[r2SCAN+D3(BJ)-ATM] C12H8AgN5O3 (C2), at 4 GPa (remark: doubtful): hole eff. mass (directional harmonic avg.) = 3.924 mₑ
[r2SCAN meta-GGA] MgNa2SnTe4 (#82) (remark: doubtful: it relaxed to a cell whose proportions differ from the given one's by over 8%): hole eff. mass (directional harmonic avg.) = 0.537 mₑ, Hill-averaged shear modulus GH = 5.33 GPa, Young's modulus E in the Hill approximation = 14.60 GPa, elastic stiffness coefficient c11 = 36.11 GPa, elastic stiffness coefficient c12 = 18.38 GPa